Task: estimate the r2SCAN+rVV10 result for Y2Te2Se (space group Ibam).
Answer: per-atom electron population of the occupied Y(4d) states 1.8, per-atom electron population of the occupied Te(5s) states 1.7, mean energy of the filled tellurium 5s states measured from the valence band edge -11.10 eV, per-atom electron population of the occupied Te(5p) states 4.7, mean energy of the filled tellurium 5p states measured from the valence band edge -2.64 eV and per-atom electron population of the occupied Se(4p) states 4.7

Q: What does r2SCAN give for Zn3Au2CuSc3 (space group #189)?
A: The per-atom electron population of the occupied Zn(3d) states is 10 and the DOS-weighted average of E − EF over occupied Zn 3d states is -7.31 eV.

Task: estimate the r2SCAN result for CaRh6In5 (space group Cmmm).
Answer: per-atom electron population of the occupied Rh(4d) states 8.5, DOS-weighted average of E − EF over occupied Rh 4d states -2.38 eV, per-atom electron population of the occupied In(5s) states 1.0, DOS-weighted average of E − EF over occupied In 5s states -6.70 eV, per-atom electron population of the occupied In(5p) states 2.0 and DOS-weighted average of E − EF over occupied In 5p states -3.79 eV

Task: estimate the r2SCAN result for AgCuPtPd (space group #160).
Answer: per-atom electron population of the occupied Ag(4d) states 9.9 and DOS-weighted average of E − EF over occupied Ag 4d states -4.60 eV

Task: estimate the r2SCAN result for Pt4Ba2Sb3As (space group #115).
Answer: per-atom electron population of the occupied Ba(5p) states 6.0, DOS-weighted average of E − EF over occupied Ba 5p states -13.40 eV, per-atom electron population of the occupied Pt(5d) states 9.1, DOS-weighted average of E − EF over occupied Pt 5d states -3.36 eV, per-atom electron population of the occupied Sb(5s) states 1.7 and DOS-weighted average of E − EF over occupied Sb 5s states -9.83 eV

Task: estimate the r2SCAN+rVV10 result for Bi3Ba5F (space group #140).
Answer: per-atom electron population of the occupied F(2p) states 5.7 and mean energy of the filled fluorine 2p states measured from the valence band edge -6.83 eV

Q: What does r2SCAN give for Ga2Rh4FeCr (space group #123)?
A: The per-atom electron population of the occupied Ga(4s) states is 1.2, the DOS-weighted average of E − EF over occupied Ga 4s states is -7.59 eV, the per-atom electron population of the occupied Ga(4p) states is 2.3 and the DOS-weighted average of E − EF over occupied Ga 4p states is -4.16 eV.

Q: What does r2SCAN give for Al7Pt4Sc3 (space group #12)?
A: The per-atom electron population of the occupied Sc(3d) states is 1.8, the DOS-weighted average of E − EF over occupied Sc 3d states is -2.09 eV, the per-atom electron population of the occupied Pt(5d) states is 9.0, the DOS-weighted average of E − EF over occupied Pt 5d states is -4.20 eV, the per-atom electron population of the occupied Al(3p) states is 2.3 and the DOS-weighted average of E − EF over occupied Al 3p states is -3.71 eV.

Q: What does r2SCAN give for LaHfPd2 (space group R-3m)?
A: The per-atom electron population of the occupied Pd(4d) states is 9.2 and the DOS-weighted average of E − EF over occupied Pd 4d states is -3.62 eV.

Q: What does r2SCAN give for Ga2SrAs2 (space group #194)?
A: The per-atom electron population of the occupied Ga(4s) states is 1.1, the mean energy of the filled gallium 4s states measured from the valence band edge is -7.30 eV, the per-atom electron population of the occupied Ga(4p) states is 1.9, the per-atom electron population of the occupied As(4s) states is 1.5, the mean energy of the filled arsenic 4s states measured from the valence band edge is -11.50 eV and the per-atom electron population of the occupied As(4p) states is 4.0.

Task: estimate the r2SCAN result for Hf2Ni2Cu3 (space group C2/m).
Answer: per-atom electron population of the occupied Hf(5d) states 3.2, DOS-weighted average of E − EF over occupied Hf 5d states -2.70 eV, per-atom electron population of the occupied Ni(3d) states 8.9, DOS-weighted average of E − EF over occupied Ni 3d states -2.27 eV, per-atom electron population of the occupied Cu(3d) states 9.7 and DOS-weighted average of E − EF over occupied Cu 3d states -3.37 eV

Q: What does r2SCAN give for Ti4C2As (space group Cmcm)?
A: The per-atom electron population of the occupied As(4p) states is 3.9 and the DOS-weighted average of E − EF over occupied As 4p states is -4.15 eV.

Q: What does r2SCAN give for MoK2As2O9 (space group #14)?
A: The per-atom electron population of the occupied K(3p) states is 6.0, the mean energy of the filled potassium 3p states measured from the valence band edge is -10.57 eV, the per-atom electron population of the occupied Mo(4d) states is 3.4, the mean energy of the filled molybdenum 4d states measured from the valence band edge is -3.94 eV, the per-atom electron population of the occupied As(4s) states is 0.5 and the mean energy of the filled arsenic 4s states measured from the valence band edge is -8.20 eV.

Q: What does r2SCAN+rVV10 give for AlKCs2Cl6 (space group #225)?
A: The per-atom electron population of the occupied Cs(5p) states is 6.0, the mean energy of the filled cesium 5p states measured from the valence band edge is -6.04 eV, the per-atom electron population of the occupied K(3p) states is 6.0, the mean energy of the filled potassium 3p states measured from the valence band edge is -11.31 eV, the per-atom electron population of the occupied Al(3p) states is 1.6 and the per-atom electron population of the occupied Cl(3p) states is 5.6.

Q: What does r2SCAN+rVV10 give for Mg(BC4N4)2·2H2O (space group #122)?
A: The per-atom electron population of the occupied B(2p) states is 2.3, the mean energy of the filled boron 2p states measured from the valence band edge is -5.28 eV, the per-atom electron population of the occupied C(2p) states is 2.5, the mean energy of the filled carbon 2p states measured from the valence band edge is -2.59 eV, the per-atom electron population of the occupied O(2p) states is 5.1 and the mean energy of the filled oxygen 2p states measured from the valence band edge is -2.35 eV.

Task: estimate the r2SCAN result for CuCo2S4 (space group Fd-3m).
Answer: per-atom electron population of the occupied Cu(3d) states 9.6, DOS-weighted average of E − EF over occupied Cu 3d states -2.76 eV, per-atom electron population of the occupied Co(3d) states 7.6, DOS-weighted average of E − EF over occupied Co 3d states -1.89 eV, per-atom electron population of the occupied S(3p) states 4.6 and DOS-weighted average of E − EF over occupied S 3p states -4.03 eV

Task: estimate the r2SCAN result for double perovskite LiBa2ReO6 (space group Fm-3m).
Answer: per-atom electron population of the occupied Ba(5p) states 5.9, mean energy of the filled barium 5p states measured from the valence band edge -10.29 eV, per-atom electron population of the occupied Re(5d) states 3.8, mean energy of the filled rhenium 5d states measured from the valence band edge -4.59 eV, per-atom electron population of the occupied O(2p) states 5.0 and mean energy of the filled oxygen 2p states measured from the valence band edge -1.93 eV

Q: What does r2SCAN give for Fe3Mn2Ge (space group #141)?
A: The per-atom electron population of the occupied Mn(3d) states is 5.7, the DOS-weighted average of E − EF over occupied Mn 3d states is -2.78 eV, the per-atom electron population of the occupied Fe(3d) states is 6.8, the DOS-weighted average of E − EF over occupied Fe 3d states is -2.66 eV, the per-atom electron population of the occupied Ge(4s) states is 1.5 and the DOS-weighted average of E − EF over occupied Ge 4s states is -9.90 eV.

Task: estimate the r2SCAN result for Ga2InSc5 (space group #140).
Answer: per-atom electron population of the occupied Sc(3d) states 1.7, DOS-weighted average of E − EF over occupied Sc 3d states -1.33 eV, per-atom electron population of the occupied In(5s) states 1.3, DOS-weighted average of E − EF over occupied In 5s states -5.88 eV, per-atom electron population of the occupied In(5p) states 3.0 and DOS-weighted average of E − EF over occupied In 5p states -1.70 eV

Q: What does r2SCAN+rVV10 give for Bi4Ca2Sb (space group #139)?
A: The per-atom electron population of the occupied Sb(5p) states is 3.5 and the DOS-weighted average of E − EF over occupied Sb 5p states is -2.98 eV.

Q: What does r2SCAN+rVV10 give for AuO (space group #12)?
A: The per-atom electron population of the occupied Au(5d) states is 9.1, the mean energy of the filled gold 5d states measured from the valence band edge is -3.94 eV, the per-atom electron population of the occupied O(2p) states is 4.9 and the mean energy of the filled oxygen 2p states measured from the valence band edge is -5.17 eV.

Task: estimate the r2SCAN result for La2Cu4AuGa3 (space group P-4m2).
Answer: per-atom electron population of the occupied Au(5d) states 9.6, DOS-weighted average of E − EF over occupied Au 5d states -5.03 eV, per-atom electron population of the occupied Ga(4s) states 1.3, DOS-weighted average of E − EF over occupied Ga 4s states -6.36 eV, per-atom electron population of the occupied Ga(4p) states 2.5 and DOS-weighted average of E − EF over occupied Ga 4p states -2.34 eV

Q: What does r2SCAN+rVV10 give for AuRb4H3 (space group #47)?
A: The per-atom electron population of the occupied Rb(4p) states is 6.0, the mean energy of the filled rubidium 4p states measured from the valence band edge is -10.66 eV, the per-atom electron population of the occupied Au(5d) states is 10, the mean energy of the filled gold 5d states measured from the valence band edge is -2.25 eV, the per-atom electron population of the occupied H(1s) states is 1.6 and the mean energy of the filled hydrogen 1s states measured from the valence band edge is -0.48 eV.

Task: estimate the r2SCAN result for Pt3PdNi4 (space group #123).
Answer: per-atom electron population of the occupied Ni(3d) states 8.7, DOS-weighted average of E − EF over occupied Ni 3d states -1.87 eV, per-atom electron population of the occupied Pd(4d) states 9.3, DOS-weighted average of E − EF over occupied Pd 4d states -3.12 eV, per-atom electron population of the occupied Pt(5d) states 9.0 and DOS-weighted average of E − EF over occupied Pt 5d states -3.52 eV